Relaxed structures from a DFT study of the reaction F* + H* → HF(g) (recombinative desorption) at two top atoms that face each other across a trough (Ge-F and Ge-H) on otherwise H-covered Si(110)

They can include metastable forms and reference structures, such as a clean host or a free molecule. Learned potentials proposed many of the starting structures, and made any amorphous part.

A slab (FGe2H23Si58), relaxed in r2SCAN+rVV10 with the first 24 atoms held:
84
Lattice="11.5311 0 0 0 10.8716 0 0 0 25" pbc="T T F"
H 0 0.499 6
H 3.844 0.499 6
H 7.687 0.499 6
H 1.922 3.578 6
H 5.766 3.578 6
H 9.609 3.578 6
H 0 5.934 6
H 3.844 5.934 6
H 7.687 5.934 6
H 1.922 9.014 6
H 5.766 9.014 6
H 9.609 9.014 6
Si 0 1.359 7.217
Si 3.844 1.359 7.217
Si 7.687 1.359 7.217
Si 1.922 2.718 7.217
Si 5.766 2.718 7.217
Si 9.609 2.718 7.217
Si 0 6.795 7.217
Si 3.844 6.795 7.217
Si 7.687 6.795 7.217
Si 1.922 8.154 7.217
Si 5.766 8.154 7.217
Si 9.609 8.154 7.217
Si -0.001 -0.001 9.128
Si 1.923 4.077 9.13
Si 5.765 4.08 9.124
Si 9.608 4.079 9.129
Si 0 5.433 9.129
Si 3.843 5.437 9.131
Si 7.687 5.437 9.131
Si 1.921 9.514 9.13
Si 5.765 9.512 9.133
Si 9.61 9.514 9.128
Si 3.843 10.87 9.131
Si 7.687 10.87 9.131
Si 7.69 1.36 11.049
Si 11.528 1.36 11.046
Si 1.92 2.715 11.048
Si 5.766 2.714 11.036
Si 9.609 2.721 11.048
Si 0 6.791 11.047
Si 7.689 6.799 11.049
Si 1.918 8.152 11.047
Si 9.612 8.153 11.044
Si 3.842 1.358 11.052
Si 3.841 6.797 11.051
Si 5.765 8.155 11.056
Si 5.767 4.103 12.929
Si 11.528 0.004 12.965
Si 1.92 4.071 12.968
Si 9.608 4.077 12.97
Si 0 5.435 12.971
Si 3.835 5.434 12.965
Si 7.693 5.447 12.972
Si 1.913 9.51 12.966
Si 5.768 9.512 12.98
Si 9.613 9.507 12.964
Si 3.839 10.863 12.97
Si 7.693 10.868 12.965
Ge 5.765 2.656 14.829
Si 3.789 1.332 14.901
Si 7.742 1.333 14.899
Si 11.528 1.366 14.88
Si 1.908 2.715 14.888
Si 9.621 2.719 14.887
Ge 3.842 6.803 14.92
Si 7.694 6.799 14.894
Si 11.524 6.804 14.881
Si 9.607 8.146 14.878
Si 1.894 8.165 14.889
Si 5.793 8.16 14.9
H 3.805 0.458 16.111
H 7.729 0.457 16.108
H 11.526 0.491 16.092
H 1.909 3.587 16.101
H 9.619 3.588 16.101
H 7.701 5.92 16.1
H 11.526 5.93 16.094
H 1.875 9.05 16.092
H 5.803 9.044 16.104
H 9.615 9.026 16.086
F 5.765 3.735 16.236
H 3.835 5.895 16.156
